First-principles data

We ran DFT-LDA on a neutral native Ru interstitial in Ru in Fm3̄m, cubic (simulation box of 27 atoms) and found that its maximum atomic displacement in the host lattice is 1.040 Å.
We ran r²SCAN+D3(BJ) on a neutral H interstitial in WMo3S7Te in P3m1 (36-atom cell) and found that its maximum atomic displacement in the host lattice is 0.059 Å.
When a neutral O vacancy (site 2 of 4) in SnSiO4 in Pc (24-atom cell) is calculated with DFT (r2SCAN) (remark: doubtful), the maximum atomic displacement in the host lattice is 0.814 Å.
We ran DFT (PBEsol) on a neutral H interstitial in HfGe5N8 in I-4 (28-atom cell) and found that its maximum atomic displacement in the host lattice is 0.320 Å.
When a neutral interstitial H atom in WMoC in I4̄m2, tetragonal (simulation box of 30 atoms) is calculated with DFT (r2SCAN), the maximum atomic displacement in the host lattice is 0.050 Å.
When a neutral O vacancy (site 1 of 3) in InAlO₃ in C2/m, monoclinic (simulation box of 30 atoms) is calculated with DFT (PBEsol), the maximum atomic displacement in the host lattice is 0.292 Å.
We ran DFT (PBEsol) on a neutral Sn-on-Zn antisite defect in ordered Mg₀.₅Zn₀.₅SnO₃ in R3, rhombohedral (simulation box of 40 atoms) and found that its maximum atomic displacement in the host lattice is 0.240 Å.
When a neutral interstitial H atom in GeSi₂ in Imm2, orthorhombic (simulation box of 30 atoms) is calculated with DFT (r2SCAN), the maximum atomic displacement in the host lattice is 0.457 Å.
When a neutral native O interstitial in MgGeO₃ in R32, rhombohedral (simulation box of 40 atoms) is calculated with DFT (PBEsol), the maximum atomic displacement in the host lattice is 0.703 Å.
We ran DFT (r2SCAN) on a neutral native O interstitial in o-HfO₂ in Pca2₁, orthorhombic (simulation box of 24 atoms) and found that its maximum atomic displacement in the host lattice is 0.682 Å.
We ran DFT (PBEsol) on a neutral interstitial O atom in KSb₂ in Fd3̄m, cubic (simulation box of 24 atoms) (remark: doubtful: the cell's symmetry or starting geometry may have kept it from a lower structure) and found that its maximum atomic displacement in the host lattice is 0.253 Å.
We ran PBE+D3(BJ) on a neutral interstitial H atom in ZrTe₂ in P3̄m1, trigonal (biaxially strained by -0.75% in the (0001) plane, cell of 27 atoms) and found that its maximum atomic displacement in the host lattice is 0.268 Å.